DFT results

[HSE12s] tetragonal Y4BiTe3 (yttrium bismuth telluride) (space group I4/mmm, no. 139), (100) slab, 12.2-Å-thick slab: mean density of states in a window of roughly ±0.2 eV centred on EF = 0.458 states/eV per atom
[DFT-PBEsol] monoclinic Sc4BBrCl4 (space group C2/m, no. 12): mean density of states in a window of roughly ±0.2 eV centred on EF = 0.432 states/eV per atom, Voigt–Reuss–Hill shear modulus = 27.15 GPa, E_VRH = 65.41 GPa, Poisson's ratio (Voigt–Reuss–Hill average) = 0.205, isotropic aggregate VP = 4.697 km/s, aggregate shear-wave velocity VS = 2.861 km/s
[DFT-PBEsol] Ta2Nb2CN (space group P3m1), (11-20) surface, 7.8 Å film: mean density of states in a window of roughly ±0.2 eV centred on EF = 0.734 states/eV per atom
[HISS] Y3Ge2 (space group P4/mbm), (100) surface, 7.5 Å film: mean density of states in a window of roughly ±0.2 eV centred on EF = 1.073 states/eV per atom